We ran r2SCANh on KRbCd2Ir2Cl12 (C2) and found that its calculated bandgap energy is 3.46 eV.
When RuFeCoGa (P-42m) is calculated with PBEsol, the magnetic moment is 1.04 Bohr magnetons per atom.